Relaxed structures from a DFT study of B on Ge's site next to interstitial O in Ge (Fd-3m); at the measured lattice

They can include metastable forms, forms that only their symmetry keeps from distorting, and reference structures, such as a clean host or a free molecule. Many lattices were held, and may come from another functional. Learned potentials proposed many of the starting structures, and made any amorphous part.

A supercell with the defect (1 B, 63 Ge and 1 O atoms, charge -1), relaxed in r2SCAN:
65
Lattice="-11.3141 0.0001 0 -0.0001 11.3155 0 0 0 -11.3156" pbc="T T T"
Ge -7.66 9.319 -10.841
Ge -10.602 0.712 -10.598
Ge -7.801 3.532 -10.637
Ge -2.037 3.628 -10.58
Ge -10.573 6.415 -10.629
Ge -4.957 6.377 -10.603
Ge -2.17 9.22 -10.632
Ge -4.716 0.936 -10.401
Ge -6.394 7.85 -9.278
Ge -9.141 10.576 -9.275
Ge -0.68 2.141 -9.174
Ge -6.409 2.156 -9.159
Ge -9.186 4.97 -9.213
Ge -3.533 4.975 -9.182
Ge -0.728 7.8 -9.232
Ge -3.45 10.643 -9.091
Ge -7.803 0.679 -7.781
Ge -4.936 3.528 -7.771
Ge -10.581 3.554 -7.767
Ge -7.751 6.388 -7.819
Ge -2.117 6.39 -7.775
Ge -10.6 9.203 -7.826
Ge -4.969 9.205 -7.798
Ge -2.048 0.73 -7.694
Ge -6.364 4.935 -6.383
Ge -0.718 4.948 -6.364
Ge -9.216 7.76 -6.41
Ge -3.548 7.8 -6.371
Ge -6.374 10.602 -6.359
Ge -9.188 2.113 -6.35
Ge -3.541 2.11 -6.328
Ge -0.662 10.593 -6.323
Ge -4.937 6.326 -4.985
Ge -10.618 6.358 -4.956
Ge -7.816 9.161 -4.985
Ge -10.582 0.696 -4.911
Ge -4.967 0.69 -4.919
Ge -7.757 3.503 -4.924
Ge -2.123 3.532 -4.928
Ge -2.161 9.214 -4.921
Ge -6.401 7.701 -3.627
Ge -6.401 2.046 -3.461
Ge -0.729 2.091 -3.515
Ge -9.214 4.916 -3.548
Ge -3.542 4.944 -3.517
Ge -0.735 7.772 -3.547
Ge -9.164 10.594 -3.517
Ge -3.632 10.555 -3.46
Ge -2.166 0.691 -2.095
Ge -10.599 3.496 -2.113
Ge -4.962 3.522 -2.106
Ge -7.809 6.341 -2.148
Ge -2.152 6.392 -2.1
Ge -10.63 9.184 -2.142
Ge -5.207 9.161 -2.12
Ge -7.676 0.483 -1.994
B -6.382 10.456 -0.873
Ge -9.147 2.046 -0.737
Ge -3.433 2.246 -0.678
Ge -6.369 4.962 -0.711
Ge -0.654 5.002 -0.721
Ge -9.165 7.818 -0.737
Ge -3.629 7.836 -0.742
Ge -0.707 10.616 -0.705
O -5.31 11.083 -0.302

A supercell with the defect (1 B, 63 Ge and 1 O atoms, charge -1), relaxed in HSE06:
65
Lattice="-11.3141 0.0001 0 -0.0001 11.3155 0 0 0 -11.3156" pbc="T T T"
Ge -7.663 9.313 -10.841
Ge -10.601 0.708 -10.6
Ge -7.796 3.531 -10.635
Ge -2.041 3.62 -10.587
Ge -10.574 6.411 -10.623
Ge -4.953 6.376 -10.605
Ge -2.168 9.216 -10.629
Ge -4.722 0.926 -10.407
Ge -6.391 7.848 -9.277
Ge -9.138 10.576 -9.275
Ge -0.684 2.135 -9.181
Ge -6.404 2.158 -9.157
Ge -9.186 4.965 -9.21
Ge -3.531 4.97 -9.187
Ge -0.727 7.797 -9.229
Ge -3.452 10.64 -9.093
Ge -7.798 0.679 -7.781
Ge -10.586 3.548 -7.772
Ge -4.938 3.534 -7.769
Ge -7.754 6.387 -7.819
Ge -2.117 6.383 -7.776
Ge -10.6 9.204 -7.826
Ge -4.965 9.2 -7.794
Ge -2.051 0.728 -7.697
Ge -9.188 2.113 -6.356
Ge -6.366 4.94 -6.378
Ge -0.71 4.95 -6.365
Ge -9.212 7.766 -6.411
Ge -3.543 7.794 -6.371
Ge -6.367 10.605 -6.359
Ge -3.538 2.115 -6.332
Ge -0.662 10.595 -6.324
Ge -4.939 6.331 -4.979
Ge -10.611 6.362 -4.955
Ge -7.813 9.166 -4.984
Ge -10.584 0.701 -4.913
Ge -4.961 0.695 -4.919
Ge -7.761 3.502 -4.927
Ge -2.12 3.536 -4.931
Ge -2.158 9.21 -4.922
Ge -6.401 7.708 -3.62
Ge -6.402 2.046 -3.464
Ge -0.727 2.097 -3.517
Ge -9.21 4.918 -3.546
Ge -3.538 4.948 -3.52
Ge -0.73 7.774 -3.545
Ge -9.168 10.597 -3.521
Ge -3.631 10.553 -3.462
Ge -2.165 0.691 -2.101
Ge -10.598 3.497 -2.112
Ge -4.961 3.524 -2.112
Ge -7.807 6.342 -2.144
Ge -2.15 6.393 -2.1
Ge -10.627 9.185 -2.139
Ge -5.214 9.173 -2.111
Ge -7.68 0.481 -1.996
B -6.402 10.455 -0.87
Ge -9.145 2.048 -0.736
Ge -3.439 2.24 -0.684
Ge -6.365 4.961 -0.712
Ge -0.655 5.002 -0.718
Ge -9.168 7.814 -0.733
Ge -3.628 7.84 -0.744
Ge -0.709 10.615 -0.706
O -5.34 11.086 -0.282

A supercell with the defect (1 B, 63 Ge and 1 O atoms, charge -1), relaxed in PBEsol:
65
Lattice="-11.3141 0.0001 0 -0.0001 11.3155 0 0 0 -11.3156" pbc="T T T"
Ge -7.647 9.332 -10.851
Ge -10.604 0.708 -10.595
Ge -7.806 3.535 -10.64
Ge -2.036 3.63 -10.585
Ge -10.567 6.422 -10.624
Ge -4.954 6.376 -10.6
Ge -2.178 9.22 -10.634
Ge -4.712 0.943 -10.402
Ge -6.397 7.851 -9.281
Ge -9.134 10.575 -9.277
Ge -0.69 2.134 -9.178
Ge -6.42 2.153 -9.164
Ge -9.189 4.969 -9.209
Ge -3.534 4.969 -9.182
Ge -0.736 7.798 -9.236
Ge -3.453 10.641 -9.088
Ge -7.805 0.676 -7.774
Ge -10.589 3.549 -7.772
Ge -4.941 3.521 -7.775
Ge -7.751 6.386 -7.819
Ge -2.118 6.383 -7.775
Ge -10.604 9.202 -7.834
Ge -4.971 9.199 -7.795
Ge -2.048 0.726 -7.688
Ge -9.192 2.116 -6.352
Ge -6.364 4.934 -6.381
Ge -0.712 4.951 -6.363
Ge -9.217 7.763 -6.417
Ge -3.545 7.796 -6.372
Ge -6.367 10.605 -6.355
Ge -3.543 2.11 -6.328
Ge -0.655 10.591 -6.32
Ge -4.936 6.324 -4.984
Ge -10.612 6.362 -4.953
Ge -7.821 9.167 -4.989
Ge -10.583 0.701 -4.906
Ge -4.964 0.692 -4.911
Ge -7.763 3.503 -4.924
Ge -2.123 3.536 -4.933
Ge -2.161 9.21 -4.921
Ge -6.41 7.699 -3.634
Ge -6.411 2.044 -3.459
Ge -0.735 2.094 -3.516
Ge -9.214 4.918 -3.542
Ge -3.536 4.947 -3.516
Ge -0.732 7.773 -3.545
Ge -3.634 10.545 -3.457
Ge -9.159 10.602 -3.514
Ge -2.171 0.689 -2.097
Ge -10.602 3.492 -2.113
Ge -4.967 3.526 -2.114
Ge -7.811 6.344 -2.14
Ge -2.148 6.393 -2.096
Ge -10.63 9.189 -2.142
Ge -5.22 9.156 -2.118
Ge -7.669 0.474 -1.976
B -6.371 10.456 -0.871
Ge -9.147 2.044 -0.736
Ge -3.433 2.254 -0.688
Ge -6.366 4.963 -0.709
Ge -0.645 5.007 -0.718
Ge -9.162 7.83 -0.734
Ge -3.632 7.838 -0.745
Ge -0.709 10.617 -0.704
O -5.276 11.071 -0.317

A supercell with the defect (1 B, 63 Ge and 1 O atoms, charge -1), relaxed in RPBE:
65
Lattice="-11.3141 0.0001 0 -0.0001 11.3155 0 0 0 -11.3156" pbc="T T T"
Ge -7.638 9.341 -10.851
Ge -10.604 0.709 -10.595
Ge -7.811 3.536 -10.645
Ge -2.03 3.638 -10.586
Ge -10.562 6.43 -10.621
Ge -4.952 6.377 -10.599
Ge -2.186 9.222 -10.637
Ge -4.709 0.953 -10.392
Ge -6.398 7.854 -9.282
Ge -9.134 10.571 -9.278
Ge -6.434 2.15 -9.165
Ge -0.691 2.135 -9.178
Ge -9.189 4.969 -9.207
Ge -3.535 4.967 -9.181
Ge -0.744 7.798 -9.24
Ge -3.451 10.644 -9.08
Ge -7.808 0.671 -7.772
Ge -10.589 3.549 -7.772
Ge -4.945 3.516 -7.781
Ge -7.747 6.386 -7.819
Ge -2.118 6.382 -7.774
Ge -10.607 9.2 -7.84
Ge -4.972 9.199 -7.795
Ge -2.041 0.725 -7.682
Ge -9.192 2.116 -6.352
Ge -6.361 4.932 -6.382
Ge -0.712 4.95 -6.362
Ge -9.221 7.761 -6.422
Ge -3.544 7.798 -6.372
Ge -6.367 10.604 -6.352
Ge -3.545 2.11 -6.33
Ge -0.646 10.589 -6.314
Ge -4.931 6.324 -4.986
Ge -10.611 6.362 -4.953
Ge -7.827 9.167 -4.993
Ge -10.579 0.704 -4.9
Ge -4.962 0.693 -4.909
Ge -7.76 3.504 -4.925
Ge -2.125 3.536 -4.934
Ge -2.16 9.213 -4.922
Ge -6.419 7.69 -3.642
Ge -6.414 2.042 -3.457
Ge -0.744 2.089 -3.516
Ge -9.216 4.914 -3.542
Ge -3.536 4.947 -3.514
Ge -0.732 7.773 -3.546
Ge -3.638 10.539 -3.454
Ge -9.156 10.603 -3.508
Ge -2.178 0.686 -2.095
Ge -10.606 3.486 -2.115
Ge -4.97 3.527 -2.115
Ge -7.815 6.342 -2.138
Ge -2.147 6.393 -2.094
Ge -5.231 9.15 -2.126
Ge -10.631 9.19 -2.141
Ge -7.66 0.472 -1.969
B -6.362 10.457 -0.872
Ge -3.636 7.839 -0.752
Ge -9.148 2.041 -0.74
Ge -3.432 2.262 -0.687
Ge -6.366 4.965 -0.708
Ge -0.636 5.013 -0.72
Ge -9.157 7.837 -0.731
Ge -0.711 10.617 -0.703
O -5.25 11.064 -0.323
